(100) ZnZr2 surface (space group I4/mmm, No. 139), 8.2 Å film; DFT-r2SCAN (remark: doubtful: it includes the strain energy of another functional's geometry); specific surface energy 1.85 J m-2